According to LDA, RbKAu2C4 (P-4m2) has a direction-averaged optical dielectric constant of 4.670, a mean long-wavelength refractive index of 2.161 and a birefringence (n_e − n_o) of -0.337.
At the PBEsol level, ScSeF (Cmcm) shows a direction-averaged optical dielectric constant of 7.066, a directionally averaged lattice thermal conductivity κ_L at 300 K of 3.600 W/m-K, an orientation-averaged phonon thermal conductivity at 300 K for isotopically pure material of 3.629 W/m-K and a mean long-wavelength refractive index of 2.658.
According to AK13, Lu2YBiO6 (R3) (on the lattice of Lu2BiSbO6) has a direction-averaged optical dielectric constant of 3.981, a mean long-wavelength refractive index of 1.995 and a birefringence (n_e − n_o) of -0.046.
According to LDA, MgPb3S4 (P3m1) has a direction-averaged optical dielectric constant of 7.484 and a mean long-wavelength refractive index of 2.736.